Simulation summary

When NaGaGe2O6 (space group C2/c) is calculated with DFT (r2SCAN), the hydrostatic bulk modulus is 92.9 GPa.